Computed values

Formula & Space group & System & Method & Remark & Inverse linear density of thermal kinks estimated at 25 °C with no kink–kink interaction [nm] \\
\hline
Cu & Fm-3m & kink in a step parallel to the [011] direction on the (100) facet, calculated on vicinal (11 -2 1) with 9.3 Å wide terraces and a kink–kink distance of 7.6 Å, no reconstruction & PBEsol & the same calculation in r2SCAN+rVV10 missed its lab check; not converged with the slab's thickness or the k-mesh & 29 \\